When NH₂⁻ formation from gaseous MoO₂(NH₂)₂ by electron-induced ion-pair dissociation, leaving MoO₂(NH₂)⁺ is calculated with B2GP-PLYP-D3(BJ)//ωB97X-D3(BJ) (remark: not checked against measurements), the thermochemical threshold Eth(0 K) is 11.47 eV.